1. InY₂SbO₇ in Imma, 300 K: r2SCAN meta-GGA median free path ℓ of the phonons that carry heat 20 nm, κ-weighted median phonon speed 3.6 km s⁻¹, median lifetime of heat-carrying phonons 4.2 ps
2. SrGeOSe₂ in P2₁2₁2₁: r2SCAN meta-GGA mass-specific isochoric heat capacity at 298 K 0.330 J/(g K)
3. V₂O₂CN₂ in P-3m1: r2SCAN meta-GGA (remark: without LO-TO splitting) highest Γ-point phonon frequency 2130 cm^-1
4. CuAg₂SbSe₄ in I-42m, n-type conduction: r2SCAN + SOC (remark: The undoped crystal's own electrons and holes change the coefficient by 10 μV/K or more up to 10²⁰ per cm³ at 300 K, up to 10²⁰ at 600 K and up to 10²¹ at 900 K, and the second set's often at heavier doping and lower temperature too. Those values, of which some even have their sign reversed, hang on the overlap, and on giving electrons and holes the same relaxation time. r2SCAN can close a real gap) peak thermoelectric power factor per relaxation time at room temperature 3.5 ×10¹⁰ W/(m K² s), peak thermoelectric power factor per relaxation time at 600 K 13 ×10¹⁰ W/(m K² s), peak thermoelectric power factor per relaxation time at 900 K 17 ×10¹⁰ W/(m K² s)